First-principles data

According to r2SCAN-D4//ωB97X-D3(BJ), dissociative electron attachment to gas-phase LaCl3(CO) yielding LaCl2(CO)⁻ + Cl (remark: not checked against measurements) has an E_th (thermochemical, 0 K) of 3.41 eV.

At the B2GP-PLYP-D3(BJ)//ωB97X-D3(BJ) level, the gas-phase dissociative ionization e⁻ + CoCp(C4H6) → Co(C4H6) + Cp⁺ + 2 e⁻ (ligand: butadiene) (remark: not checked against measurements; the double hybrid and the other functionals disagree; a ground state's spin is unsure) shows an E_th (thermochemical, 0 K) of 13.65 eV.

According to r2SCAN-D4//ωB97X-D3(BJ), the gas-phase dissociative electron attachment e⁻ + FeCpMe(CO)2 → FeMe(CO)2⁻ + Cp (remark: not checked against measurements; the double hybrid and the other functionals disagree) has an E_th (thermochemical, 0 K) of 1.95 eV.

At the CCSD(T)//ωB97X-D3(BJ) level, the gas-phase dissociative ionization e⁻ + ScPhCl2 → ScCl2⁺ + Ph + 2 e⁻ (remark: not checked against measurements) shows an E_th (thermochemical, 0 K) of 10.81 eV.

According to CCSD(T)//ωB97X-D3(BJ), the gas-phase dissociative ionization e⁻ + Si(nBu)Cl3 → SiCl3⁺ + nBu + 2 e⁻ (remark: not checked against measurements) has an E_th (thermochemical, 0 K) of 11.79 eV.

According to ωB97M-V//ωB97X-D3(BJ), the gas-phase dissociative ionization e⁻ + NbCl5(OMe2) → NbCl4(OMe2)⁺ + Cl + 2 e⁻ (remark: not checked against measurements) has an E_th (thermochemical, 0 K) of 10.18 eV.

According to PBE0-D3(BJ)//ωB97X-D3(BJ), the gas-phase dissociative electron attachment e⁻ + Cu(acac)(C2Me2) → Cu(C2Me2)⁻ (as loosely held pieces) + acac (C2Me2: 2-butyne, acac: acetylacetonato) (remark: not checked against measurements) has an E_th (thermochemical, 0 K) of 3.67 eV.

According to PBE0-D3(BJ)//ωB97X-D3(BJ), the gas-phase dissociative electron attachment e⁻ + TeMe(NEt2) → TeMe + NEt2⁻ (remark: not checked against measurements) has an E_th (thermochemical, 0 K) of 1.01 eV.

According to B2GP-PLYP-D3(BJ)//ωB97X-D3(BJ), the gas-phase dissociative ionization e⁻ + As(NHMe)3 → As(NHMe)2 + NHMe⁺ (rearranged) + 2 e⁻ (remark: not checked against measurements) has an E_th (thermochemical, 0 K) of 8.70 eV.

According to ωB97M-V//ωB97X-D3(BJ), the gas-phase dissociative ionization e⁻ + Co(CO)(NO)(PMe3) → Co(CO)(NO)⁺ + PMe3 + 2 e⁻ (remark: not checked against measurements; spin-contaminated) has an E_th (thermochemical, 0 K) of 8.73 eV.

At the PBE0-D3(BJ)//ωB97X-D3(BJ) level, the gas-phase dissociative ionization e⁻ + CoCp(CO)(thf) → Co(CO)(thf) + Cp⁺ + 2 e⁻ (thf: tetrahydrofuran) (remark: not checked against measurements; a ground state's spin is unsure) shows an E_th (thermochemical, 0 K) of 11.25 eV.

At the CCSD(T)//ωB97X-D3(BJ) level, the gas-phase ion-pair formation e⁻ + Zr(iPr)Cl3 → Zr(iPr)Cl2⁺ + Cl⁻ + e⁻ (remark: not checked against measurements) shows an E_th (thermochemical, 0 K) of 8.14 eV.